Simulation summary

compound	case	method	Ti-O distance at the transition state (a bond that the reaction forms) [Å]	O-H distance at the transition state (a bond that the reaction forms) [Å]	O-H distance at the transition state (a bond that the reaction breaks) [Å]	lower bound on the transition state's imaginary frequency [cm-1]
α-cristobalite SiO2(101) surface with 4.9 single silanols/nm²	etch step (*O)3TiF + H2O(g) → (*O)2TiF(OH)···*OH (H2O adding across the Ti-O back bond; Ti in place of the reacting Si atom), periodic slab with a lateral area of 1.63 nm²	r²SCAN+rVV10	1.99	1.15	1.27	818